Calculated properties

When the gas-phase reaction Cu(hfac)(cod) → Cu(cod) + hfac (cod: 1,5-cyclooctadiene, hfac: hexafluoroacetylacetonate) is calculated with PBE0-D3(BJ) (remark: not checked against measurements), the reaction enthalpy at 298 K is 490.0 kJ/mol and the reaction entropy at 298 K and 1 bar is 229 J/(mol K).

We ran ωB97M-V//PBE0-D3(BJ) on the gas-phase reaction GaH2(vinyl) → GaH + C2H4 (remark: not checked against measurements) and found that its reaction enthalpy at 298 K is 55.4 kJ/mol, its Gibbs energy of reaction at 298 K and 1 bar is 19 kJ/mol, its Gibbs energy of reaction at 500 K and 1 bar is -5 kJ/mol and its Gibbs energy of reaction at 700 K and 1 bar is -28 kJ/mol.

When the gas-phase reaction Si2Cl6 → 2 SiCl3 is calculated with r²SCAN-D4//PBE0-D3(BJ) (remark: not checked against measurements), the reaction enthalpy at 298 K is 290.7 kJ/mol.

When the gas-phase abstraction GeCl2 + CH3 → GeCl + CH3Cl is calculated with ωB97M-V//ωB97X-D3(BJ), the reaction enthalpy at 298 K is 50.7 kJ/mol, the Gibbs energy of reaction at 100 °C and 1 bar is 54.9 kJ/mol, the Gibbs energy of reaction at 200 °C and 1 bar is 56.4 kJ/mol, the Gibbs energy of reaction at 300 °C and 1 bar is 58.2 kJ/mol and the Gibbs energy of reaction at 400 °C and 1 bar is 60.2 kJ/mol.

We ran CCSD(T)//PBE0-D3(BJ) on the gas-phase reaction SiH4 + HF → SiH3F + H2 and found that its reaction enthalpy at 298 K is -111.6 kJ/mol.

We ran CCSD(T)//PBE0-D3(BJ) on the gas-phase reaction cyclo[C(CH2CH3)(SiH3)CHCHCHCH] → cyclo[C(SiH3)CHCHCHCH] + C2H5 and found that its reaction enthalpy at 298 K is 298.7 kJ/mol.

When the gas-phase reaction MoOCl → MoO + Cl is calculated with ωB97M(2)//PBE0-D3(BJ), the reaction enthalpy at 298 K is 470.3 kJ/mol.

We ran PBE0-D3(BJ) on the gas-phase reaction AlCl2(NiPr2) → AlHCl2 + iPrN=CMe2 (remark: not checked against measurements) and found that its reaction enthalpy at 298 K is 159.8 kJ/mol and its reaction entropy at 298 K and 1 bar is 194 J/(mol K).

When the gas-phase reaction Al(CH3CH(CH3)O)I2 → AlI2 + CH3CH(CH3)O is calculated with CCSD(T)//PBE0-D3(BJ) (remark: not checked against measurements), the reaction enthalpy at 298 K is 473.6 kJ/mol.

We ran r²SCAN-D4//PBE0-D3(BJ) on the gas-phase reaction CH3NHCH2CH2N(CH3)CH3 → CH3NHCH2CH2NCH3 + CH3 (remark: not checked against measurements) and found that its reaction enthalpy at 298 K is 275.2 kJ/mol.

We ran r²SCAN-D4//PBE0-D3(BJ) on the gas-phase reaction CH3NHCHCH2 → CH2CHNH + CH3 and found that its reaction enthalpy at 298 K is 266.1 kJ/mol.

When the gas-phase reaction Ga(NEtMe) → GaH + MeN=CHMe is calculated with ωB97M-V//PBE0-D3(BJ) (remark: not checked against measurements), the reaction enthalpy at 298 K is 152.1 kJ/mol, the Gibbs energy of reaction at 298 K and 1 bar is 109 kJ/mol, the Gibbs energy of reaction at 500 K and 1 bar is 79 kJ/mol and the Gibbs energy of reaction at 700 K and 1 bar is 49 kJ/mol.